DFT results

* rock-salt MgSe (space group Fm-3m), -3% biaxial strain in the (001) plane, other dimensions held: GW (G0W0 from LDA) calculated band gap 2.75 eV [experiment: unstrained MgSe (zincblende, F-43m): band gap = 4.0 eV]